Q: What does hybrid DFT (HSE06) give for a pair made of lanthanum incorporated on the calcium sublattice and oxygen incorporated on the fluorine sublattice (La_Ca–O_F) in fluorite CaF2 (global-minimum configuration found for each charge state) (remark: the supercell may bias an open shell's anisotropy; not checked against measurements)?
A: The lowest principal value of the elastic dipole (positive if it expands the crystal) (charge +1, Fermi level at the valence band top) is 3.6 eV, the middle principal value of the elastic dipole (positive if it expands the crystal) (charge +1, Fermi level at the valence band top) is 7.7 eV and the highest principal value of the elastic dipole (positive if it expands the crystal) (charge +1, Fermi level at the valence band top) is 7.7 eV.

Task: estimate the PBEsol on HSE06 geometries result for a pair made of titanium incorporated on the hafnium sublattice and interstitial hydrogen (Ti_Hf–H_i) in ordered Hf0.5Zr0.5O2 [Pc] (polar orthorhombic phase, Hf and Zr in alternate (001) planes, charge -3, spin 1, about C1 symmetry, nucleus: Ti with 7 O at 2.18 to 2.42 Å, part of the defect and with the most spin) (remark: transition-metal guests' couplings missed their lab check; much of the isotropic part may be the PAW potential's error; the orbital term is left out, and may be large).
Answer: isotropic ⁴⁷Ti hyperfine coupling a 28.8 MHz